Cu2AlBSe4 (space group I-4) by the study of doping limits (r²SCAN, against HSE06's band edges) → n-type doping limit below the conduction-band bottom 1.79 eV, p-type doping limit above the valence-band top -0.42 eV
YCu3Se3 (space group Pnma) by HSE06+D3 → calculated band gap 1.98 eV; vs observed: YCu3Se3 (trigonal, P-3): band gap 0.88 eV (thermal gap from conductivity)
Ta12Sb3Se2 (space group Cmmm) by r2SCAN → formation energy -0.14 eV/atom
Rb3SiH3S2 (space group I4cm) by r2SCAN → hole self-trapping energy 0.61 eV, depth of the self-trapped hole's level 1.49 eV